First-principles data

Compound & Method & Calculated min. direct gap [eV] & measured \\
\hline
lonsdaleite (C) & AM05 & 4.899 & C (diamond, Fd-3m): smallest direct gap 7.02 eV (single crystal, 295 K, reflectance) \\